- ordered GaTe0.5Se0.5, nanosheet: HSE06@PBE calculated VBM–CBM gap 1.97 eV